compound & system & functional & remark & threshold defect concentration (lowering the lattice thermal conductivity at 300 K by 10%) [cm⁻³] & threshold defect concentration (lowering the lattice thermal conductivity at 300 K by 50%) [cm⁻³] \\
\hline
baddeleyite-type HfO$_2$ & Hf-site Li (LiHf), -3 charge state, excluding phonon scattering by free carriers, isotropic average & PBEsol (partly with r2SCAN force constants) + T-matrix and Boltzmann transport & the same calculation in r2SCAN missed its lab check on dopants that give free carriers; the defect's scattering is probably a little low; the host's anharmonic force constants fit less well than usual; rough, as an atom is too loosely held to be harmonic & 2.2e+19 & 3.1e+20 \\